Computed values

When ZnCaLi2Rb2Se4 [C222, orthorhombic] is calculated with PBE0, the theoretical band gap E_g is 3.71 eV.
We ran DD-RSH-CAM on calcium tungsten oxide [P2/c, monoclinic] ((100) plane strained biaxially by +1.6%, remaining dimensions unchanged) and found that its theoretical band gap E_g is 6.48 eV.
When HfCdZn [P4/nmm] (on the lattice of HfAgZn) is calculated with vdW-DF-cx, the theoretical band gap E_g is 0.00 eV.
We ran rVV10 on Rh3P3I5Br [P31m, trigonal] and found that its theoretical band gap E_g is 0.00 eV.
When ordered Nb0.5Ta0.5W0.5Mo0.5 [Pmmm, orthorhombic] is calculated with HSEsol, the theoretical band gap E_g is 0.00 eV.
When LaBr2Cl [Cmcm, orthorhombic] is calculated with HSE06, the theoretical band gap E_g is 4.64 eV.
When OsMgO4 [Pnc2, orthorhombic] is calculated with HSE06 (remark: doubtful), the theoretical band gap E_g is 0.82 eV.
We ran TASK on CuAg2PS4 [I-4, tetragonal] and found that its theoretical band gap E_g is 2.18 eV.
We ran vdW-DF2 on ordered Ga1.5Al0.5Se0.5TeS1.5 [Cm, monoclinic] and found that its theoretical band gap E_g is 0.00 eV.
When ZnAg2GeS2Te2 [Fmm2, orthorhombic] is calculated with HISS, the theoretical band gap E_g is 0.57 eV.
When MgCa2O3 [Immm, orthorhombic] (at p = 3 GPa) is calculated with r2SCAN+D4, the theoretical band gap E_g is 4.75 eV.
We ran HSE06 on TaSc2LiO6 [R3, rhombohedral] and found that its theoretical band gap E_g is 6.00 eV.